ωB97M-V//ωB97X-D3(BJ) gives gaseous P(SiH3)3 (name: tris(silyl)phosphine) (remark: not checked against measurements) a vertical ionization energy of 9.42 eV and an adiabatic ionization energy of 8.24 eV.
r2SCAN-D4//ωB97X-D3(BJ) predicts that gaseous WCl3Br2 (name: dibromotrichlorotungsten) (remark: not checked against measurements) has a vertical ionization energy of 8.21 eV, an adiabatic ionization energy of 8.15 eV, a vertical electron affinity of 2.87 eV, an adiabatic electron affinity of 3.24 eV and an anion vertical detachment energy of 3.32 eV.